Computed values

We ran DFT-r2SCAN on niobium replacing germanium in GeSi₃O₈ [Cmmm] (1 of 4 replaced) and found that its net spin moment of the cell is 1 μB and its largest spin moment on one atom is 0.464 μB.
When a neutral Sn vacancy (next to 3 Ge and 1 Si) in Sn3Ge3Si4 [Cm] (30-atom cell) is calculated with DFT-PBEsol, the net spin moment of the cell is 0.005 μB and the largest spin moment on one atom is 0.000 μB.
We ran DFT-PBE on cadmium replacing indium in a sheet of InGaO₂ (11.1% Cd doping) (remark: doubtful: the moment doesn't fit the electron count, so bands are partly filled on this k-mesh) and found that its net spin moment of the cell is 0.500 μB and its largest spin moment on one atom is 0.116 μB.
When a neutral missing silicon atom (next to 1 Ge and 3 Sn) in Si₂GeSn [P3m1] (cell size N_atoms = 36) is calculated with DFT-r2SCAN (remark: doubtful), the net spin moment of the cell is 0.250 μB and the largest spin moment on one atom is 0.039 μB.